First-principles data

We ran TASK on r2SCAN geometries on the F-43m GaAs host with hafnium incorporated at 1.56% of the gallium lattice positions (3.4×10²⁰ cm⁻³) (periodic array of neutral dopants, at the undoped r2SCAN lattice, no spin-orbit coupling) (remark: not checked against measurements) and found that its Hf character of the CBM is 0.0 % and its conduction-band-edge spin splitting ΔEc (minority − majority) is 0.006 eV.